At the r2SCAN molecular dynamics level, the recoil ejection of HfBr2 from the surface of m-HfO2(-111) (bare, then O exchanged for 2 Br, 3.1/nm²) (collective kick of the HfBr2 unit (shared ligands in) along the surface normal, outward, 4 Hf–O and 3 Br–Hf bonds to the surface, Hf at −2.50 Å relative to the highest atom, 1.31 nm² cell, 0 K) (remark: not checked against measurements) shows an outward kinetic energy left to the HfBr3O once it has escaped (estimated after a recoil of 31.95 eV) of 3.03 eV and an outward kinetic energy left to the HfBr3O once it has escaped (estimated after a recoil of 33.71 eV) of 3.87 eV.